Simulation summary

## Cu₆Mg₂Sb₅ in I4/mmm
r2SCAN results
states at Fermi level with spin-orbit coupling: 0.42 per eV per atom

## Pt₃PdSe₈ in R3̄m
r²SCAN+rVV10 results
states at Fermi level with spin-orbit coupling: 0.07 per eV per atom